Simulation summary

Nb<sub>2</sub>Si in I4/mcm, (101) face, 5.9-Å-thick slab
functional: DFT-r2SCAN
γ<sub>surf</sub>: 2.5 J/m²